DFT results

Cu2SbSn [Cmmm, orthorhombic] by PET-OMat-S (machine-learned potential) (remark: doubtful: it relaxed to a cell whose proportions differ from the given one's by over 8%) → lowest optical-branch frequency at the BZ center (negative for an imaginary mode) -58.68 1/cm
InSbS [C2/m, monoclinic] by MACE-MPA-0+D3(BJ) (machine-learned potential) → lowest optical-branch frequency at the BZ center (negative for an imaginary mode) 56.75 1/cm
LaPtAl2 [Cmcm, orthorhombic] by SevenNet-0 (machine-learned potential) → lowest optical-branch frequency at the BZ center (negative for an imaginary mode) 50.48 1/cm
Ta2Ir3Co3 [P-6m2] by PET-OMat-S (machine-learned potential) → lowest optical-branch frequency at the BZ center (negative for an imaginary mode) 93.16 1/cm
ordered Cd0.6Hg0.4Te [Imm2, orthorhombic] by PET-OMAD-S (machine-learned potential) → lowest optical-branch frequency at the BZ center (negative for an imaginary mode) 10.96 1/cm
Ta3TiC2Pb2 [P3m1, trigonal] by PET-OMat-S (machine-learned potential) → lowest optical-branch frequency at the BZ center (negative for an imaginary mode) 41.11 1/cm
Y3AlO6 [R3, rhombohedral], at 3 GPa by DFT (PBEsol) → lowest optical-branch frequency at the BZ center (negative for an imaginary mode) 162.8 1/cm, mean high-frequency relative permittivity 4.225, orientationally averaged refractive index in the long-wavelength limit 2.055, ne − no -0.060
Ru7Ir [I4/mmm, tetragonal] by SevenNet-0 (machine-learned potential) → lowest optical-branch frequency at the BZ center (negative for an imaginary mode) -130.0 1/cm
C32H16O6 [P21/c, monoclinic], at 2 GPa by rVV10 → lowest optical-branch frequency at the BZ center (negative for an imaginary mode) 21.28 1/cm
Nb3Ru2Mo4 [P-3m1] by MACE-MPA-0 (machine-learned potential) → lowest optical-branch frequency at the BZ center (negative for an imaginary mode) 99.70 1/cm
O3-LiCrO2, +1.6% uniaxial strain along [0001], other dimensions held by rigid-ion Morse (force field) (remark: not the ground state) → lowest optical-branch frequency at the BZ center (negative for an imaginary mode) 232.3 1/cm
Ta3TiMn8W4 [Pm-3m, cubic] by PET-OMat-S (machine-learned potential) → lowest optical-branch frequency at the BZ center (negative for an imaginary mode) 101.2 1/cm
La5Nb2O12 [C2/m, monoclinic] by MACE-MPA-0 (machine-learned potential) → lowest optical-branch frequency at the BZ center (negative for an imaginary mode) 60.64 1/cm
In5BN5As [Cm, monoclinic] by SevenNet-0 (machine-learned potential) → lowest optical-branch frequency at the BZ center (negative for an imaginary mode) 48.06 1/cm
CoNi2In3 [P4/mmm, tetragonal] by DFT (PBEsol) → lowest optical-branch frequency at the BZ center (negative for an imaginary mode) 87.77 1/cm
Hg6TeS5 [P31m, trigonal] by PET-OMat-S+D3(BJ) (machine-learned potential) → lowest optical-branch frequency at the BZ center (negative for an imaginary mode) 16.12 1/cm
SrSnV2O8 [P-3m1, trigonal] by PET-MAD-S 1.6+D3(BJ) (machine-learned potential) → lowest optical-branch frequency at the BZ center (negative for an imaginary mode) -55.01 1/cm
Ir4Hg3Si [I4/mmm, tetragonal] by DFT (PBEsol) → lowest optical-branch frequency at the BZ center (negative for an imaginary mode) 33.00 1/cm
TaCrIrNi [Pmmm, orthorhombic] by r2SCAN meta-GGA (remark: doubtful) → lowest optical-branch frequency at the BZ center (negative for an imaginary mode) 136.2 1/cm
WSiC2 [P63mc, hexagonal] by PET-OMAD-S (machine-learned potential) → lowest optical-branch frequency at the BZ center (negative for an imaginary mode) 54.42 1/cm
BaCa2Zn2CdSn [R3m, rhombohedral] by PET-OMAD-S (machine-learned potential) → lowest optical-branch frequency at the BZ center (negative for an imaginary mode) 38.74 1/cm
Au4NiGa [Cmmm] by MACE-MPA-0 (machine-learned potential) → lowest optical-branch frequency at the BZ center (negative for an imaginary mode) 50.91 1/cm
BeZn5S5Se [P3m1, trigonal] by DFT (PBEsol) → lowest optical-branch frequency at the BZ center (negative for an imaginary mode) 42.48 1/cm, mean high-frequency relative permittivity 6.087, orientationally averaged refractive index in the long-wavelength limit 2.467
W2CoPtNi2 [P4mm] by DFT (PBEsol) → lowest optical-branch frequency at the BZ center (negative for an imaginary mode) 80.39 1/cm